{"compound": "1T-NiTe2", "space_group": "P-3m1", "method": "rev-vdW-DF2", "electronic DOS in a window of about ±0.2 eV centered on the Fermi energy [states/eV per atom]": 0.561, "mean magnitude of the group velocity on the Fermi surface [10⁵ m/s]": 5.774}
{"compound": "TiCuAl2", "space_group": "No. 44", "system": "+4.5% uniaxial deformation along [010], cell otherwise fixed", "method": "PBE", "electronic DOS in a window of about ±0.2 eV centered on the Fermi energy [states/eV per atom]": 0.874, "mean magnitude of the group velocity on the Fermi surface [10⁵ m/s]": 3.423, "strain energy E_s [meV atom⁻¹]": 18.25}